Simulation summary

Within r²SCAN, an In atom (bonded to 6 O; 3.72 Å from the defect) at interstitial H (charge -1; as H on metal; nearest metals Zn at 1.8 Å, In at 1.9 Å, Zn at 2.5 Å, In at 3.4 Å and Zn at 3.5 Å) in melt-quenched amorphous InGaZnO4 (quench rate 3 K/ps) (remark: not checked against measurements; a learned potential made the glass; usually not the lowest form at this charge; includes a lasting rearrangement of the glass; without the cell's charged background, about 0.2 eV higher per unit of positive charge; with the core hole its sign may differ) is found to have an initial-state In 1s binding-energy shift (relative to its element's mean in the defect-free film) of -0.23 eV and an initial-state In 1s binding-energy shift (relative to the same atom without the defect) of 0.17 eV.
Within r²SCAN, an In atom (bonded to 5 O; 3.15 Å from the defect) at interstitial H (charge +1; as a hydroxyl; nearest metals In at 2.6 Å, In at 2.6 Å, In at 2.8 Å, In at 2.9 Å and In at 3.1 Å) in non-crystalline In–Ga–Zn oxide with [In]:[Ga]:[Zn] = 3:1:1 (remark: not checked against measurements; a learned potential made the glass; without the cell's charged background, about 0.2 eV higher per unit of positive charge; with the core hole its sign may differ) is found to have an initial-state In 1s binding-energy shift (relative to its element's mean in the defect-free film) of 0.26 eV and an initial-state In 1s binding-energy shift (relative to the same atom without the defect) of 0.16 eV.